{"formula": "Ba5Bi2O2", "sg": "P4/mmm, no. 123", "xc": "DD-r2SCANH", "computed widest gap in the density of states around EF [eV]": 0.980, "computed highest occupied to lowest unoccupied eigenvalue gap [eV]": 0.980}
{"formula": "Cu2SnCl6", "case": "neutral v_{Sn} in a sheet, cell size N_atoms = 36", "xc": "vdW-DF2", "computed widest gap in the density of states around EF [eV]": 0.950, "computed highest occupied to lowest unoccupied eigenvalue gap [eV]": 0.000}
{"formula": "RbKAuSb", "sg": "Ama2, no. 40", "case": "neutral H_{i}, cell size N_atoms = 32", "xc": "PBE0", "remark": "doubtful", "computed widest gap in the density of states around EF [eV]": 1.179}
{"formula": "Ba2VN3", "sg": "Cmce, no. 64", "case": "Ge_{N} (site 2 of 3), 1 of 12 replaced", "xc": "RS-DDH", "computed widest gap in the density of states around EF [eV]": 0.663, "computed highest occupied to lowest unoccupied eigenvalue gap [eV]": 0.000, "total spin moment ms of the cell [μ_B]": 1, "largest local spin magnetic moment μ_spin [μ_B]": 0.285}